RbYSiO4 (P21/m) | r²SCAN shifted to the HSE06 gap | direct optical absorption onset E_onset at 1 μm⁻¹ 6.45 eV | computed offset of the absorption onset above the band gap 0.20 eV | direct optical absorption onset E_onset at 10 μm⁻¹ 7.56 eV | direct absorption coefficient at 589 nm 0.00 per μm | ideal PCE at 0.5 μm absorber thickness (direct transitions only) 0.0 %